Simulation summary

crystal & space group & method & volume [Å³/atom] \\
\hline
Cr1 Ni6 Sb1 & P4/mmm & MACE-MPA-0 (machine-learned potential) & 12.1 \\
N1 Nb1 Ti1 & P4/nmm & vdW-DF-cx & 12.6 \\